DFT results

1. Hf-Re-Be compound Hf4Re5Be3 in P6_3/mmc: r2SCAN formation energy -0.3 eV per atom